First-principles data

Compound; Functional; Interface separation energy [J/m2]; Minimum atom–atom distance between film and substrate [angstrom]; ΔΦ (RuO2 relative to InTe) [eV]
P42/mnm RuO2(110) on Fm-3m InTe(111), fit 4; r²SCAN+rVV10; 1.48; 2.03; 1.37